monoclinic Ba₃IrC₄ (space group C2/m, #12) by r2SCAN → elastic stiffness constant C44 18.5 GPa, elastic stiffness constant C55 28.5 GPa, elastic stiffness constant C66 9.2 GPa, elastic stiffness constant C15 -21.8 GPa, elastic stiffness constant C25 9.8 GPa, elastic stiffness constant C35 11.9 GPa